Calculated properties

| Compound | Method | Remark | Result |
|---|---|---|---|
| film of AlN(10-10) (P63mc) on CaTe(100) (Fm-3m) | r²SCAN+rVV10 | - | work of interfacial separation 0.746 J/m^2; closest atomic contact across the interface 2.47 Å; interface dipole barrier 0.468 eV |
| film of ScF3(110) (Pm-3m) on TiO2(112) (I41/amd) | r²SCAN+rVV10 | - | work of interfacial separation 1.44 J/m^2; closest atomic contact across the interface 1.95 Å; interface dipole barrier 0.890 eV |
| film of Cu2GeTe3(010) (Imm2) on ZnTe(110) (F-43m) | r²SCAN+rVV10 | this method failed a lab check: work of separation | work of interfacial separation 0.832 J/m^2 |
| film of Lu2SiO5(10-1) (C2/c) on Y2SiO5(10-1) (C2/c), lattice match 2 | r²SCAN+rVV10 | - | work of interfacial separation 2.66 J/m^2; closest atomic contact across the interface 2.12 Å; interface dipole barrier 0.289 eV |
| P63mc AlN(0001)B on P63mc GaN(0001)A, fit 3 | r²SCAN+rVV10 | - | work of interfacial separation 6.26 J/m^2; closest atomic contact across the interface 1.92 Å; interface dipole barrier -0.806 eV |
| P63/mmc MoS2(0001) on Pm-3m TlCl(100) | r²SCAN+rVV10 | - | work of interfacial separation 0.227 J/m^2; closest atomic contact across the interface 3.43 Å; interface dipole barrier 0.169 eV |
| film of CaO(100) (Fm-3m) on SrSi6N8(100) (Imm2) | r²SCAN+rVV10 | - | work of interfacial separation 1.78 J/m^2; closest atomic contact across the interface 1.76 Å; interface dipole barrier -4.12 eV |
| P-3m1 MgCl2(0001) on Fm-3m KCl(110), fit 3 | r²SCAN+rVV10 | - | work of interfacial separation 0.163 J/m^2; closest atomic contact across the interface 3.43 Å; interface dipole barrier -0.167 eV |
| film of AgBr(100) (Fm-3m) on Ba2ZrO4(001) (I4/mmm), lattice match 2 | r²SCAN+rVV10 | - | work of interfacial separation 0.698 J/m^2; closest atomic contact across the interface 2.17 Å; interface dipole barrier 2.18 eV |
| film of TiN(100) (Fm-3m) on Pb(111) (Fm-3m) | r²SCAN+rVV10 | - | work of interfacial separation 0.851 J/m^2; closest atomic contact across the interface 3.17 Å; work function difference (TiN minus Pb) -0.794 eV |
| film of RbI(100) (Fm-3m) on Zr3GeO8(001) (I-42m) | r²SCAN+rVV10 | - | work of interfacial separation 0.389 J/m^2; closest atomic contact across the interface 3.09 Å; interface dipole barrier -1.05 eV |
| film of RbSmSe2(10-14) (R-3m) on RbNdSe2(10-14) (R-3m) | r²SCAN+rVV10 | - | work of interfacial separation 0.909 J/m^2; closest atomic contact across the interface 2.94 Å; interface dipole barrier 0.168 eV |